First-principles data

compound, system, functional, remark, segregation energy from a substitutional site in bulk CuAl2 (negative if bound) (most stable site) [eV]
S substituting for Al at the (101)[010] symmetric tilt grain boundary in θ-CuAl2, one solute atom per 0.92 nm², DFT (r2SCAN), not checked against measurements; a lower structure of the clean boundary exists, -0.46